Calculated properties

At the ωB97X level, Sn2Si3Ge3 (Pm) (+2% uniaxial strain along [001]) shows a calculated band gap E$_{g}$ of 4.83 eV.
According to DFT-PBEsol, Ta2Ti3Mn (R-3m) has a lowest q = 0 optical phonon frequency ν$_{opt}$ (minus sign if imaginary) of 115.9 1/cm.
At the DFT-HSE06 level, tetragonal CaWO$_{4}$ (calcium tungsten oxide) (I4$_{1}$/a, tetragonal) ([110], [001] shear strain component = +1.12%) shows a calculated minimum direct energy gap of 5.828 eV, an E(ε) − E(0) of 0.158 meV/atom and a shear stress of 0.343 GPa.
At the SevenNet-l3i5 (machine-learned potential) level, tetragonal Rb$_{2}$NaLiS$_{2}$ (P$\bar{4}$m2, tetragonal) shows a lowest q = 0 optical phonon frequency ν$_{opt}$ (minus sign if imaginary) of 61.43 1/cm.